Calculated properties

4H-SiC in P63mc, Si on C's site next to interstitial F, 4H polytype, charge +1, on the C site with 4 Si at 1.89 Å | r2SCAN meta-GGA (remark: such values missed their lab check; the frozen core may make Si's shifts 10 to 20% too large) | initial-state Si 2p BE shift vs. pristine bulk (one atom, 0.8 Å from defect center) -0.91 eV | initial-state Si 2p BE shift vs. pristine bulk (one atom, 2.1 Å from defect center) -0.14 eV | initial-state Si 2p BE shift vs. pristine bulk (one atom, 2.4 Å from defect center) 1.36 eV | initial-state Si 2p BE shift vs. the perfect crystal (avg. of 2 atoms, 2.5 Å from defect center) -0.15 eV | initial-state Si 2p BE shift vs. the perfect crystal (avg. of 2 atoms, 3.3 Å from defect center) 0.44 eV | initial-state Si 2p BE shift vs. pristine bulk (one atom, 3.5 Å from defect center) 0.59 eV